- tetragonal CsAgO (space group #139): r2SCAN (remark: without LO-TO splitting) highest-frequency Γ mode without LO–TO splitting 495 cm-1
- monoclinic ordered Hf0.5Zr2.5N2 (space group #12): the Boltzmann equation for a metal (r2SCAN, scaled by Ziman's formula, with PBEsol's spin-orbit correction) electrical resistivity due to phonon scattering at 77 K in the Ziman approximation, using r2SCAN with any correction for spin-orbit interaction 6.51 μΩ·cm
- monoclinic Na3TiSe3 (space group #12): r2SCAN+rVV10 magnetic moment per atom 0.00 μB per atom
- tetragonal Y2BC2 (space group #139): r2SCAN highest Γ-point phonon frequency without LO–TO splitting 1300 cm-1, frequency of the lowest-lying optical mode 136 cm-1, root mean square phonon frequency ω_rms 497 cm-1
- monoclinic Au2S3(001) slab (space group #5): r2SCAN+rVV10 surface energy 0.17 J/m^2
- tetragonal ordered Mg0.5Hg0.5S (space group #115): HSE06 calculated band gap 2.13 eV
- cubic ordered Cd0.75Zn0.25S(211) slab (space group #215): r2SCAN+rVV10 surface energy 0.80 J/m^2
- monoclinic Ni2P2O7 (space group #12): Boltzmann equation in the hybrid HSE06 average phonon linewidth as a percentage of frequency at room temperature from a BTE calculation at the HSE06 level 18.42 %